First-principles data

formula & space group & method & density ρ [g/cm3] & energy above the lowest-energy combination of other phases [meV per atom] & total DOS at the Fermi energy [per eV per atom] \\
\hline
Li12Pt9Al26Si & P-3m1 & BEEF-vdW & 6.14 & 36 & 0.16 \\